Computed values

Sc2Pd3In intermetallic (P-3m1, No. 164) / r²SCAN / main component V_zz of the EFG tensor at In: -0.40 ×10²¹ V/m² / EFG asymmetry parameter η at the In site: 0.00 / magnitude of e²qQ/h at the In site: 7.44 MHz / In NQR frequency ν_NQR (highest line): 1.24 MHz
Ag9BS6 (P1, No. 1) / r2SCAN + spin-orbit coupling / E_g (r2SCAN+SOC): 0.63 eV
U2PS (R-3m, No. 166) / r²SCAN / perceptual lightness L*: 63 / CIELAB a*: 6 / CIELAB b*: 3 / C*: 7
C14H10N8S2 (P-1, No. 2) / r2SCAN+rVV10 / energy separation ΔE to the next valence band: 0.06 eV
Sr4PdPt3 intermetallic (Pmm2, No. 25) / r²SCAN / G: 24.5 GPa / Young modulus: 63.6 GPa / Poisson's ratio: 0.30 / theoretical density: 8.15 g/cm3 / K: 51.3 GPa / universal elastic anisotropy index: 0.22
BaSrLaBiO6 (P222) / r²SCAN / Bi–O nearest-neighbor distance: 2.10 Å / La–O nearest-neighbor distance: 2.35 Å / Sr–O nearest-neighbor distance: 2.52 Å / Ba–O nearest-neighbor distance: 2.71 Å
samarium copper tungsten oxide (SmCuW2O8) (P-1, No. 2) / r²SCAN / B_0: 104 GPa
vacancy-ordered double perovskite Cs2NbCl6 / HSE06 / theoretical direct band gap: 1.70 eV
AgAl3 intermetallic (P2/c, No. 13) / r²SCAN / 400–700 nm absorption cross section per volume of a sphere in water in the small-particle limit: 7.1 μm²/μm³ / 700–1350 nm absorption cross section per volume of a sphere in water in the small-particle limit: 1.6 μm²/μm³
CrP2S6 (R3, No. 146) / r2SCAN+rVV10 / main component V_zz of the EFG tensor at Cr: -1.25 ×10²¹ V/m² / EFG asymmetry parameter η at the Cr site: 0.00 / magnitude of e²qQ/h at the Cr site: 4.55 MHz / Cr NQR frequency ν_NQR (highest line): 2.28 MHz
NaGdP2S6 (P-1, No. 2) / r2SCAN shifted to the HSE06 gap / refractive index extrapolated to infinite wavelength: 2.26 / ε_∞: 5.09 / refractive index at a wavelength of 589 nm: 2.35 / long-wavelength birefringence: 0.193 / birefringence value (Δn) at λ = 589 nm: 0.214 / Abbe number: 19
Zr2Pd3Cu intermetallic (P4mm, No. 99) / r²SCAN / E_form: -0.67 eV atom⁻¹
C7H4Cl2N4 (P21/c, No. 14) / r2SCAN + spin-orbit coupling / VB spin splitting: 0.00 meV / valence-band spin-splitting coefficient α: 0.00 eV Å / spin splitting Δ_CB: 0.00 meV / spin-splitting coefficient α_CB: 0.00 eV Å
KTl3(CO3)4 (R32, No. 155) / r²SCAN / energy width ΔE of the hyperbolic window: 0.00 eV / average imaginary part of the interband relative permittivity (800–2500 nm): 2.5
lanthanum platinum germanide (La2Pt2Ge) (Immm, No. 71) / r²SCAN / Pt–Ge nearest-neighbor distance: 2.73 Å / Pt–Pt nearest-neighbor distance: 2.73 Å / La–Pt nearest-neighbor distance: 3.01 Å
cesium scandium zirconium telluride (Cs3Sc3ZrTe8) (R-3m, No. 166) / r2SCAN+rVV10 / Sc–Te nearest-neighbor distance: 2.93 Å / Zr–Te nearest-neighbor distance: 2.94 Å / Cs–Te nearest-neighbor distance: 3.75 Å
Tl2Ge2S5 (C2/c, No. 15) / r2SCAN+rVV10 / mean Tl Bader volume: 30.3 Å3 / mean Ge Bader volume: 12.6 Å3 / mean S Bader volume: 29.7 Å3
HoRuGa3 intermetallic (Pm-3m, No. 221) / r²SCAN / perceptual lightness L*: 78 / CIELAB a*: -2 / CIELAB b*: 3 / C*: 4
titanium vanadium oxide (TiV3O9) (Cc, No. 9) / r2SCAN+U / m_h* along b: 5.0 m_0 / effective mass of holes at 14° to the a-axis: 6.7 m_0 / effective mass of holes at 14° to the ab-plane normal: 7.8 m_0
ZnSnGe2O6 (C2/c, No. 15) / r²SCAN / theoretical direct band gap with SOC: 2.73 eV
Cr2GeN (Cmcm, No. 63) / r²SCAN / number of 2p electrons per nitrogen atom in filled states: 4.2 / N 2p-band center vs. E_F (occupied states): -5.65 eV
calcium rhodium germanide (Ca3RhGe3) (Cmcm, No. 63) / r²SCAN / PDOS(E_F) of calcium 3d orbitals per eV per atom of Ca: 0.28 / PDOS(E_F) of rhodium 4d orbitals per eV per atom of Rh: 0.88 / PDOS(E_F) of germanium 4s orbitals per eV per atom of Ge: 0.016 / PDOS(E_F) of germanium 4p orbitals per eV per atom of Ge: 0.48
cerium silver chloride (CeAg2Cl8) (C2/c, No. 15) / r2SCAN+rVV10 / average Bader charge of Ag: 0.63 e / average Bader charge of Ce: 2.20 e / average Bader charge of Cl: -0.43 e
cesium magnesium plutonium telluride (CsMgPuTe3) (Cmcm, No. 63) / r2SCAN+rVV10 / atomic volume: 38.3 A^3/atom